Computed values

Task: estimate the DFT-r2SCAN result for Rb2Ag2HfTe4 [C2/m, No. 12].
Answer: ΔEf -0.9 eV/atom

Q: What does SCAN+rVV10 give for HfV3S5Te3 [P3m1, No. 156] (remark: doubtful: it includes the strain energy of another functional's geometry)?
A: The ΔEf is -0.9 eV/atom.